Calculated properties

monoclinic ZrO2 (P21/c), Al on Zr's site next to interstitial H, charge +1, spin 1/2, about C1 symmetry, nucleus: O with 3 Zr at 2.05 to 2.17 Å, 2.67 Å from the atom with the most spin by r2SCAN on HSE06 geometries (remark: a lower, rearranged state exists; in a test radical the isotropic part was over 25% off the all-electron value) => isotropic hyperfine interaction with the oxygen-17 nucleus -12.8 MHz, axial component of the ¹⁷O hyperfine tensor, (A∥ − A_iso)/2 -12.9 MHz
Ge(111) whose top-layer Ge atoms each carry one H, etch step I(g) → I (on its neighbour Ge), with the surface's Ge-Ge (the named bond) parted, which frees GeI3 (the first reaction of I• near the Ge-Ge back bond of (*Ge)GeI3), A = 1.25 nm² per surface cell by rev-vdW-DF2//r2SCAN+rVV10 (remark: r2SCAN+rVV10 missed its lab check on barriers; a barrierless path may exist; a lower path may exist; another bond may react more easily; semilocal DFT tends to lower or remove radicals' barriers; without the halogen atom's spin-orbit coupling) => transition-state energy relative to the separated reactants -0.14 eV
oxygen vacancy near the a-La2O3/a-HfO2 interface, a-La2O3 side, 0.4 Å from interface 2, local coordination 1 Hf + 3 La by DFT (r2SCAN) (remark: one site in one model; the glass itself may hold the carrier; the same calculation in HSE06 missed its lab check) => Fermi level above the amorphous La2O3 VBM at which charge states +1 and 0 have equal formation energy 3.14 eV
bixbyite indium sesquioxide (Ia-3), Ag on the In site, 6-coordinate In site, mean In–O bond length 2.18 Å, spin-only moments 1 μB (charge +1) and 0 μB (charge 0), charge 0 in a higher-lying local minimum by DD-r2SCAN + one-dimensional multiphonon theory with HSE06 coupling (remark: a lower electronic state was found; the host also self-traps holes; such values missed their lab check badly, and real capture can be far faster) => direct multiphonon-emission cross section for valence-band hole capture at room temperature, q = 0 1.5e-16 cm²
atomic Cl adsorbed on Si-terminated IrSi(011) (axes b < a < c) precovered with 7.6 Si per nm², 1.57 nm² cell by optB88-vdW//rev-vdW-DF2 (remark: the same calculation in rev-vdW-DF2 missed its lab check on clean surfaces; the surface itself rearranges) => energy of adsorption (negative = exothermic) -3.65 eV, adsorption energy relative to that on the clean surface (positive = destabilized) -0.05 eV
otherwise H-terminated Si(110), loss peak (mostly the Si-H stretch of SiH bonded to three Si; the higher in wavenumber of 2 such) in the infrared difference spectrum (after less before, reacting groups only, field normal to the surface, 20 cm-1 line width) of the step SiCl4(g) → SiCl3* + Cl* (at two bonded surface atoms (bare Si and bare Si)), A_cell = 1.3 nm² by r2SCAN+rVV10 (remark: not checked against measurements; the product may have lower forms) => IR int. loss (normalized per cell, height-matched single line) 20 km/mol
H/Si0.5Ge0.5(100)-(2×1) at a coverage of 1 H per dimer atom, recoil ejection of H from the surface, H recoil of 3.461 eV, one trajectory, polar 25° from the outward normal, azimuth random among open directions, H outermost with 1 H-Ge bond to the surface, 1.22 nm² cell, 0 K by r2SCAN molecular dynamics => local magnetic moment in the atomic spheres of the H at 2.61 fs 0.00 μB, local magnetic moment in the atomic spheres of the H at 5.59 fs 0.00 μB, local magnetic moment in the atomic spheres of the H at 11.47 fs 0.34 μB
theta-aluminium oxide (C2/m), migration of the Ga interstitial, path: the lowest for long-range travel along one line, charge +3 by DFT (PBEsol) (remark: not checked against measurements) => E_m 0.59 eV
the aqueous cleavage of the Si-Ge bond of Si(OH)F2-GeH3 (a cluster model of SiGe) by HF, 3 further explicit waters, etchant at 1 mol/L, associative path by PBE0-D3(BJ)/SMD//B3LYP-D4 (remark: this method missed its lab check; ωB97M-V's barriers for Ge and SiGe are far above those from measured etch rates) => Gibbs energy of activation at 25 °C taken as the largest increase from the reactants or any preceding minimum 74.8 kJ/mol, log10(k_Eyring/s⁻¹) per bond at 25 °C with 1 mol/L etchant -0.3
tetragonal (P4mm) KNbO3(001) sandwiched between short-circuited Rh(001) electrodes, 16-cation-plane film with NbO2 bottom and KO top terminations, fcc Rh electrodes matched to the film in-plane lattice, sharp interfaces, single domain, P pointing to the top interface after spontaneously switching from the opposite state, planes counted from the bottom interface by r2SCAN+rVV10 (remark: not checked against measurements) => avg. cation Bader charge, cation plane no. 7 2.85 e, avg. cation Bader charge, cation plane no. 8 0.83 e, avg. cation Bader charge, cation plane no. 9 2.85 e, avg. cation Bader charge, cation plane no. 10 0.83 e, avg. cation Bader charge, cation plane no. 11 2.85 e, avg. cation Bader charge, cation plane no. 12 0.83 e
ZnO:P (P63mc, [P] = 1.2×10²¹ cm⁻³, 2.78% of Zn sites), periodic array of neutral dopants, undoped r2SCAN lattice, site symmetry m, no SOC by TASK on r2SCAN geometries (remark: not checked against measurements) => calculated undoped host band gap 2.069 eV
porous organosilicate glass (SiCOH) with two methyl groups to three Si (modelled as Si27C18O45H54), reaction Si-CH3 + HBr → Si-Br + CH4 of one molecule with one Si-CH3 bond, at one 1.84 Å bond picked as typical, with the attacked Si bonded to 3 O and 1 C, and the leaving C to 3 H and 1 Si at angles of 110°, 110° and 112° to the bond, before the molecule comes by r2SCAN+rVV10 (remark: the glass is a bond-switching model) => net atomic charge on the attacked Si (Bader) 3.16 e, Bader charge of the leaving carbon -0.74 e